| Formula | Symmetry | System | Functional | Result |
|---|---|---|---|---|
| BaSr4Au2O8 | I4/mmm | - | HSE | formation energy -2.0 eV per atom |
| monoclinic ScOI | C2/m | two-dimensional (2D) nanosheet, 2 layers | LDA | ionization potential 5.9 eV |